Crystal, Case, Functional, Remark, Gallium-71 quadrupolar coupling C_Q [MHz]
amorphous InGaZnO4 quenched at 3 K/ps, "Ga atom (bonded to 4 O; 3.05 Å from the defect) at an O vacancy holding two H (charge 0; as two H on metals; the missing O was bonded to 1 In, 1 Ga and 1 Zn; nearest metals Zn at 2.1 Å, In at 2.1 Å, Zn at 2.7 Å, Ga at 3.0 Å and Ga at 3.1 Å)", HSE06 on r2SCAN geometries, such values missed their lab check; a learned potential made the glass, 12.9